* model SiOCH: methylated a-SiO₂, 2.8 Si-CH₃ nm⁻², 1.4 OH nm⁻², bis(acetylacetonato)dicarbonylruthenium adsorbed on a full inhibitor layer of (dimethylamino)trimethylsilane (bound by SiMe3(NMe2) + H* → SiC3H9* + C2H7N; 0.7 per nm²), 1.45 nm² cell, gas at 10 Pa: transition-state theory on r²SCAN+rVV10 (remark: not checked against measurements; one patch of a glass that a learned potential made; the slab may have a lower form; with estimated vibrations) log10 θ_mol,eq (fractional, non-reactive) at 250 °C -6.5